Simulation summary

| Compound | Space group | Case | Functional | Result |
|---|---|---|---|---|
| ilmenite-type ZnGeO3 | R-3 | Co substituting for Ge, 1 in 8 | DFT (PBEsol) | net magnetic moment of the simulation cell (spin only) 1 μB; largest atomic spin magnetic moment 0.671 μB |
| TaHfGe | P4/nmm, No. 129 | - | HISS+SOC | theoretical band-gap energy 0.00 eV |